{"formula": "sapphire (Al2O3)", "case": "vacancy-mediated Zn diffusion on the Al sublattice, path: the lowest for long-range travel along one line, charge -4", "xc": "PBEsol", "remark": "the pair may not be bound; a rival form or path lies close; not checked against measurements", "lowest eigenvalue of the saddle-point elastic dipole tensor relative to the orientation-averaged ground state (positive for lattice expansion) [eV]": -0.8, "intermediate principal component of the activation elastic dipole, saddle point minus orientation-averaged ground state (positive if it expands the crystal) [eV]": 3.3, "highest principal value of the activation elastic dipole tensor (saddle point minus orientation-averaged ground state, positive for expansion) [eV]": 16.3}
{"formula": "hexagonal GaN", "case": "Fe_i migration, path: the lowest for long-range travel within one plane, charge +2", "xc": "PBEsol", "remark": "the supercell may bias an open shell's anisotropy; not checked against measurements", "lowest eigenvalue of the saddle-point elastic dipole tensor relative to the orientation-averaged ground state (positive for lattice expansion) [eV]": 0.9, "intermediate principal component of the activation elastic dipole, saddle point minus orientation-averaged ground state (positive if it expands the crystal) [eV]": 3.7, "highest principal value of the activation elastic dipole tensor (saddle point minus orientation-averaged ground state, positive for expansion) [eV]": 3.8}
{"formula": "Hf1 O2", "sg": "#29", "case": "Ru_i migration, path: the lowest for long-range travel along one line, charge +2", "xc": "PBEsol", "remark": "a rival form or path lies close; not checked against measurements", "lowest eigenvalue of the saddle-point elastic dipole tensor relative to the orientation-averaged ground state (positive for lattice expansion) [eV]": -21.0, "intermediate principal component of the activation elastic dipole, saddle point minus orientation-averaged ground state (positive if it expands the crystal) [eV]": -2.0, "highest principal value of the activation elastic dipole tensor (saddle point minus orientation-averaged ground state, positive for expansion) [eV]": 16.8}
{"formula": "hcp Ru", "sg": "#194", "case": "vacancy-mediated Ta diffusion on the Ru sublattice, path: the lowest for long-range travel", "xc": "RPBE", "remark": "a rival form or path lies close; the same calculation in PBEsol missed its lab check", "lowest eigenvalue of the saddle-point elastic dipole tensor relative to the orientation-averaged ground state (positive for lattice expansion) [eV]": 0.8, "intermediate principal component of the activation elastic dipole, saddle point minus orientation-averaged ground state (positive if it expands the crystal) [eV]": 6.1, "highest principal value of the activation elastic dipole tensor (saddle point minus orientation-averaged ground state, positive for expansion) [eV]": 10.1}
{"formula": "cubic InP", "sg": "#216", "case": "Sn_i migration, path: the lowest for long-range travel, charge +2", "xc": "r2SCAN", "remark": "a rival form or path lies close; this method missed its lab check", "lowest eigenvalue of the saddle-point elastic dipole tensor relative to the orientation-averaged ground state (positive for lattice expansion) [eV]": -6.4, "intermediate principal component of the activation elastic dipole, saddle point minus orientation-averaged ground state (positive if it expands the crystal) [eV]": -4.5, "highest principal value of the activation elastic dipole tensor (saddle point minus orientation-averaged ground state, positive for expansion) [eV]": 9.9}
{"formula": "diamond cubic Si", "sg": "#227", "case": "Cr_i migration, path: the lowest for long-range travel, charge +1", "xc": "PBEsol", "remark": "the same calculation in r2SCAN missed its lab check", "lowest eigenvalue of the saddle-point elastic dipole tensor relative to the orientation-averaged ground state (positive for lattice expansion) [eV]": 1.9, "intermediate principal component of the activation elastic dipole, saddle point minus orientation-averaged ground state (positive if it expands the crystal) [eV]": 5.2, "highest principal value of the activation elastic dipole tensor (saddle point minus orientation-averaged ground state, positive for expansion) [eV]": 5.2}
{"formula": "monoclinic Ga2O3", "case": "Ni_i migration, path: the lowest for long-range travel along one line, charge +2", "xc": "HSE06", "remark": "a rival form or path lies close; the supercell may bias an open shell's anisotropy; not checked against measurements", "lowest eigenvalue of the saddle-point elastic dipole tensor relative to the orientation-averaged ground state (positive for lattice expansion) [eV]": -15.6, "intermediate principal component of the activation elastic dipole, saddle point minus orientation-averaged ground state (positive if it expands the crystal) [eV]": -6.3, "highest principal value of the activation elastic dipole tensor (saddle point minus orientation-averaged ground state, positive for expansion) [eV]": 5.4}
{"formula": "Hf1 O4 Zr1", "sg": "#7", "case": "Be_i migration, an ordered alloy, path: the lowest for long-range travel along one line, charge +2", "xc": "HSE06", "remark": "a rival form or path lies close; not checked against measurements", "lowest eigenvalue of the saddle-point elastic dipole tensor relative to the orientation-averaged ground state (positive for lattice expansion) [eV]": -4.6, "intermediate principal component of the activation elastic dipole, saddle point minus orientation-averaged ground state (positive if it expands the crystal) [eV]": -0.4, "highest principal value of the activation elastic dipole tensor (saddle point minus orientation-averaged ground state, positive for expansion) [eV]": 4.6}
{"formula": "diamond (C)", "case": "Mn_i migration, path: the lowest for long-range travel, charge +1", "xc": "PBEsol", "remark": "the same calculation in r2SCAN missed its lab check", "lowest eigenvalue of the saddle-point elastic dipole tensor relative to the orientation-averaged ground state (positive for lattice expansion) [eV]": -12.4, "intermediate principal component of the activation elastic dipole, saddle point minus orientation-averaged ground state (positive if it expands the crystal) [eV]": 9.7, "highest principal value of the activation elastic dipole tensor (saddle point minus orientation-averaged ground state, positive for expansion) [eV]": 13.3}
{"formula": "B1 MgO", "case": "Al_i migration, path: the lowest for long-range travel, charge +3", "xc": "r2SCAN", "remark": "not checked against measurements", "lowest eigenvalue of the saddle-point elastic dipole tensor relative to the orientation-averaged ground state (positive for lattice expansion) [eV]": -1.8, "intermediate principal component of the activation elastic dipole, saddle point minus orientation-averaged ground state (positive if it expands the crystal) [eV]": 1.2, "highest principal value of the activation elastic dipole tensor (saddle point minus orientation-averaged ground state, positive for expansion) [eV]": 1.2}
{"formula": "monoclinic ZrO2", "sg": "#14", "case": "vacancy-mediated Hf diffusion on the Zr sublattice, path: the lowest for long-range travel along one line, charge -4", "xc": "HSE06", "remark": "a rival form or path lies close; not checked against measurements", "lowest eigenvalue of the saddle-point elastic dipole tensor relative to the orientation-averaged ground state (positive for lattice expansion) [eV]": -14.1, "intermediate principal component of the activation elastic dipole, saddle point minus orientation-averaged ground state (positive if it expands the crystal) [eV]": 2.7, "highest principal value of the activation elastic dipole tensor (saddle point minus orientation-averaged ground state, positive for expansion) [eV]": 6.9}